DFT results

## Sr2CaReO6 in P21/c, (10-2) surface
DFT-r2SCAN results
surface energy: 1.18 J/m²

## Ba3Pt7B2 in R-3m, rhombohedral
DFT-r2SCAN results
formation energy: -0.76 eV per atom